Relaxed structures from a DFT study of a single Ag adatom at a close-packed step of Ni(100)

They can include metastable forms and reference structures, such as a clean host or a free molecule. Learned potentials proposed many of the starting structures, and made any amorphous part.

A clean slab (Ni80, net moment 61.6 μB), relaxed in r2SCAN+rVV10 with the first 40 atoms held:
80
Lattice="9.8031 0 0 1.2254 11.1638 0 0 0 22.7" pbc="T T F"
Ni 1.225 7.398 2
Ni 3.676 7.398 2
Ni 6.127 7.398 2
Ni 8.578 7.398 2
Ni 1.225 9.819 2.38
Ni 3.676 9.819 2.38
Ni 6.127 9.819 2.38
Ni 8.578 9.819 2.38
Ni 2.451 1.076 2.761
Ni 4.902 1.076 2.761
Ni 7.352 1.076 2.761
Ni 9.803 1.076 2.761
Ni 2.451 3.497 3.141
Ni 4.902 3.497 3.141
Ni 7.352 3.497 3.141
Ni 9.803 3.497 3.141
Ni 2.451 5.918 3.522
Ni 4.902 5.918 3.522
Ni 7.352 5.918 3.522
Ni 9.803 5.918 3.522
Ni 2.451 8.339 3.902
Ni 4.902 8.339 3.902
Ni 7.352 8.339 3.902
Ni 9.803 8.339 3.902
Ni 2.451 10.76 4.283
Ni 4.902 10.76 4.283
Ni 7.352 10.76 4.283
Ni 9.803 10.76 4.283
Ni 1.225 2.018 4.663
Ni 3.676 2.018 4.663
Ni 6.127 2.018 4.663
Ni 8.578 2.018 4.663
Ni 1.225 4.439 5.043
Ni 3.676 4.439 5.043
Ni 6.127 4.439 5.043
Ni 8.578 4.439 5.043
Ni 1.225 6.86 5.424
Ni 3.676 6.86 5.424
Ni 6.127 6.86 5.424
Ni 8.578 6.86 5.424
Ni 1.226 9.295 5.81
Ni 3.676 9.295 5.81
Ni 6.127 9.295 5.81
Ni 8.578 9.295 5.81
Ni 2.451 0.53 6.228
Ni 4.902 0.53 6.228
Ni 7.353 0.53 6.228
Ni 9.804 0.53 6.228
Ni 2.452 2.944 6.603
Ni 4.902 2.944 6.603
Ni 7.353 2.944 6.603
Ni 9.804 2.944 6.603
Ni 2.451 5.366 6.96
Ni 4.902 5.366 6.96
Ni 7.353 5.366 6.96
Ni 9.803 5.366 6.96
Ni 2.452 7.8 7.31
Ni 4.903 7.8 7.31
Ni 7.353 7.8 7.31
Ni 9.804 7.8 7.31
Ni 2.452 10.238 7.771
Ni 4.903 10.238 7.771
Ni 7.353 10.238 7.771
Ni 9.804 10.238 7.771
Ni 1.226 1.484 8.063
Ni 3.677 1.484 8.063
Ni 6.128 1.484 8.063
Ni 8.579 1.484 8.063
Ni 1.226 3.919 8.433
Ni 3.677 3.919 8.433
Ni 6.128 3.919 8.433
Ni 8.578 3.919 8.433
Ni 1.226 6.328 8.806
Ni 3.677 6.328 8.806
Ni 6.128 6.328 8.806
Ni 8.579 6.328 8.806
Ni 1.227 8.712 9.142
Ni 3.678 8.712 9.142
Ni 6.128 8.712 9.142
Ni 8.579 8.712 9.142

A clean slab (Ni80, net moment 56.1 μB), relaxed in RPBE with the first 40 atoms held:
80
Lattice="10.0511 0 0 1.2564 11.4462 0 0 0 23.2743" pbc="T T F"
Ni 1.256 7.585 2.051
Ni 3.769 7.585 2.051
Ni 6.282 7.585 2.051
Ni 8.795 7.585 2.051
Ni 1.256 10.067 2.441
Ni 3.769 10.067 2.441
Ni 6.282 10.067 2.441
Ni 8.795 10.067 2.441
Ni 2.513 1.103 2.831
Ni 5.026 1.103 2.831
Ni 7.538 1.103 2.831
Ni 10.051 1.103 2.831
Ni 2.513 3.586 3.221
Ni 5.026 3.586 3.221
Ni 7.538 3.586 3.221
Ni 10.051 3.586 3.221
Ni 2.513 6.068 3.611
Ni 5.026 6.068 3.611
Ni 7.538 6.068 3.611
Ni 10.051 6.068 3.611
Ni 2.513 8.55 4.001
Ni 5.026 8.55 4.001
Ni 7.538 8.55 4.001
Ni 10.051 8.55 4.001
Ni 2.513 11.032 4.391
Ni 5.026 11.032 4.391
Ni 7.538 11.032 4.391
Ni 10.051 11.032 4.391
Ni 1.256 2.068 4.781
Ni 3.769 2.068 4.781
Ni 6.282 2.068 4.781
Ni 8.795 2.068 4.781
Ni 1.256 4.551 5.171
Ni 3.769 4.551 5.171
Ni 6.282 4.551 5.171
Ni 8.795 4.551 5.171
Ni 1.256 7.033 5.561
Ni 3.769 7.033 5.561
Ni 6.282 7.033 5.561
Ni 8.795 7.033 5.561
Ni 1.257 9.522 5.959
Ni 3.769 9.522 5.959
Ni 6.282 9.522 5.959
Ni 8.795 9.522 5.959
Ni 2.513 0.537 6.372
Ni 5.026 0.537 6.372
Ni 7.538 0.537 6.372
Ni 10.051 0.537 6.372
Ni 2.513 3.02 6.756
Ni 5.026 3.02 6.756
Ni 7.538 3.02 6.756
Ni 10.051 3.02 6.756
Ni 2.513 5.496 7.127
Ni 5.026 5.496 7.127
Ni 7.538 5.496 7.127
Ni 10.051 5.496 7.127
Ni 2.513 7.987 7.498
Ni 5.026 7.987 7.498
Ni 7.538 7.987 7.498
Ni 10.051 7.987 7.498
Ni 2.513 10.503 7.957
Ni 5.026 10.503 7.957
Ni 7.538 10.503 7.957
Ni 10.051 10.503 7.957
Ni 1.256 1.522 8.253
Ni 3.769 1.522 8.253
Ni 6.282 1.522 8.253
Ni 8.795 1.522 8.253
Ni 1.257 4.007 8.636
Ni 3.769 4.007 8.636
Ni 6.282 4.007 8.636
Ni 8.795 4.007 8.636
Ni 1.256 6.476 9.006
Ni 3.769 6.476 9.006
Ni 6.282 6.476 9.006
Ni 8.795 6.476 9.006
Ni 1.256 8.929 9.349
Ni 3.769 8.929 9.349
Ni 6.282 8.929 9.349
Ni 8.795 8.929 9.349
